Cl adsorbed on Cu(100), 1.7 Cl atoms per nm², energetically preferred site by rev-vdW-DF2 -> largest displacement of a host atom 0.06 Å, strain energy of the host lattice 0.05 eV
transition-state structure for F diffusing into RuAl(110) (Al/Ru termination), weakest-bound atom of a 5.3 atoms/nm² F adlayer (4 per supercell), between its preferred adsorption site and its preferred subsurface site in the top 2.15 Å, others still adsorbed by rev-vdW-DF2 -> largest displacement of a host atom (in the cell, from all its F atoms together) 0.68 Å, strain energy of the host lattice (in the cell, from all its F atoms together) 3.05 eV
the transition state for diffusion of P into the Ni/Si-terminated NiSi(111) surface, axes b < a < c, 1.3 P atoms/nm², between its most stable site up to 2.15 Å deep and that 2.15 to 4.3 Å deep by rev-vdW-DF2 (remark: the saddle leads to a state with a displaced host atom) -> largest displacement of a host atom 0.69 Å, strain energy of the host lattice 2.40 eV
interstitial P atom beneath the Rh(100) surface, P areal density 1.7 nm⁻², energetically preferred site between 2.15 and 4.3 Å deep by rev-vdW-DF2 (remark: a host atom moved far off its site) -> largest displacement of a host atom 1.31 Å, strain energy of the host lattice 3.05 eV
transition state for N diffusion into Ru(10-10), weakest-bound atom of a 10.1 atoms/nm² N adlayer (7 per supercell), between its preferred adsorption site and its preferred subsurface site in the top 2.15 Å, others still adsorbed by rev-vdW-DF2 (remark: the saddle leads to a state with another adatom moved) -> largest displacement of a host atom (in the cell, from all its N atoms together) 1.14 Å, strain energy of the host lattice (in the cell, from all its N atoms together) 3.66 eV
adsorbed F atom on CoSi2(110) with mixed Co–Si termination, 8 F adatoms per cell (9.9 nm⁻²), the most weakly bound one in its preferred site while the rest remain adsorbed by rev-vdW-DF2 (remark: the layer reconstructs the surface, and other reconstructions may be lower; metastable, as a structure with a displaced host atom lies lower) -> largest displacement of a host atom (in the cell, from all its F atoms together) 1.48 Å, strain energy of the host lattice (in the cell, from all its F atoms together) 2.99 eV
interstitial F atom beneath the Mo(110) surface, F coverage 10.7 atoms/nm² (6 per cell), most weakly bound atom at its most stable site 2.15–4.3 Å below the surface, the rest staying adsorbed by rev-vdW-DF2 -> largest displacement of a host atom (in the cell, from all its F atoms together) 0.45 Å, strain energy of the host lattice (in the cell, from all its F atoms together) 3.15 eV
interstitial H in the subsurface of Si/Ti-terminated Ti5Si3(0001), H areal density 2.1 nm⁻², energetically preferred site between 2.15 and 4.3 Å deep by rev-vdW-DF2 -> largest displacement of a host atom 0.02 Å, strain energy of the host lattice 0.00 eV
transition state for P diffusion into Al-terminated Al3Ti(110), between the most stable absorbed states of P at depths ≤ 2.15 Å and 2.15–5 Å, at 1.4 atoms/nm² by rev-vdW-DF2 (remark: the saddle leads to a state with a displaced host atom) -> largest displacement of a host atom 0.97 Å, strain energy of the host lattice 2.79 eV
interstitial O atom beneath the Pt(111) surface, O coverage 10.6 atoms/nm² (5 per cell), most weakly bound atom at its most stable site 2.15–4.3 Å below the surface, the rest staying adsorbed by rev-vdW-DF2 (remark: the layer reconstructs the surface, and other reconstructions may be lower; a whole plane shifted sideways, so it may depend on the slab's size; metastable, as a structure with a displaced host atom lies lower) -> largest displacement of a host atom (in the cell, from all its O atoms together) 1.39 Å, strain energy of the host lattice (in the cell, from all its O atoms together) 4.55 eV
subsurface fluorine occupying an interstitial position in Si-terminated tetragonal WSi2(112), F coverage 4.8 atoms/nm² (4 per cell), most weakly bound atom at its most stable site 2.15–4.3 Å below the surface, the rest staying adsorbed by rev-vdW-DF2 (remark: metastable, as a structure with a displaced host atom lies lower) -> largest displacement of a host atom (in the cell, from all its F atoms together) 1.02 Å, strain energy of the host lattice (in the cell, from all its F atoms together) 2.38 eV
the transition state for diffusion of N into the Si-terminated NiSi2(111) surface, the most weakly bound atom of an adsorbed layer of 5.9 N atoms/nm² (3 per cell), with the others left on the surface, between its most stable site up to 2.58 Å deep and that 2.58 to 5.16 Å deep by rev-vdW-DF2 (remark: the layer reconstructs the surface, and other reconstructions may be lower; a whole plane shifted sideways, so it may depend on the slab's size) -> largest displacement of a host atom (in the cell, from all its N atoms together) 1.77 Å, strain energy of the host lattice (in the cell, from all its N atoms together) 3.98 eV